Calculated properties

formula, space group, case, method, remark, result, expt.
trigonal ZrSiC2, P3m1, "neutral carbon-site vacancy (VC) (4-fold site), 36-atom cell", r2SCAN, doubtful, cell spin magnetic moment 0.296 μ_B; largest local spin magnetic moment μ_spin 0.019 μ_B, -
tetragonal Sr2Cu3Ga4Ge, P-4m2, "tin incorporated on the germanium sublattice (SnGe), 1 in 4", MACE-MPA-0 (machine-learned potential), -, substitutional energy 0.09 eV, -
YbPb3, -, "film, in (111) orientation,, about 8 Å thick", r2SCAN, -, work function φ 3.74 eV, -
orthorhombic RbSb (001), P2_12_12_1, 19.1 Å film, HSE06, -, calculated lowest direct band-gap energy E_dir 1.238 eV, bulk RbSb (P212121): band gap 0.88 eV
tetragonal ZrAgZn2, P4/mmm, "neutral zirconium antisite on the silver site (ZrAg), 32-atom cell", r2SCAN, -, mean outward relaxation of the nearest neighbours around the defect 0.069 Å; maximum host-atom displacement 0.074 Å, -
orthorhombic BaSr2RhO5, Immm, -, HSE06, -, calculated band-gap energy 0.00 eV, -
tetragonal U2SbN2 (101), I4/mmm, 7.3 Å film, HISS, doubtful, calculated band-gap energy 0.52 eV, -
hexagonal TiNbMo2N4, P-6m2, "neutral niobium antisite on the molybdenum site (NbMo), 32-atom cell", v2-sregTM, -, density of states within about 0.4 eV of the Fermi energy 0.387 states/eV per atom, -
trigonal InSnSb, P3m1, -, PBEsol, -, density of states within about 0.2 eV of the Fermi energy 0.402 states/eV per atom; ⟨vF⟩ 8.729 10⁵ m/s, -
tetragonal LaPd7As2, I4/mmm, -, r2SCAN, -, V/N 17.6 Å^3/atom, -
trigonal ZrB2, P-3m1, -, HSE06, -, density of states within about 0.4 eV of the Fermi energy 0.081 states/eV per atom, -
orthorhombic Ga4Al3As7, Imm2, "phosphorus incorporated on the arsenic sublattice (PAs) (site 4 of 7), 1 in 14", HSE06, -, calculated largest Eg near the Fermi energy 1.894 eV; calculated energy gap between occupied and unoccupied states 1.894 eV, -